First-principles data

MS-PBEl gives cubic HfPdAgCd (F-43m, No. 216) a cell volume per atom of 17.8 Å^3/atom.
LDA predicts that tetragonal Ti3MoWAl (I4/mmm, No. 139) (remark: doubtful: it includes the strain energy of another functional's geometry) has a formation energy per atom of -0.19 eV per atom.